Calculated properties

* Ti3Fe5RuSi2Ge (Cm): DFT (LDA) (remark: doubtful: it includes the strain energy of another functional's geometry) energy of mixing from Ti3Fe5RuSi3 and Ti3Fe5RuGe3 in the Imm2 structure -0.268 meV/atom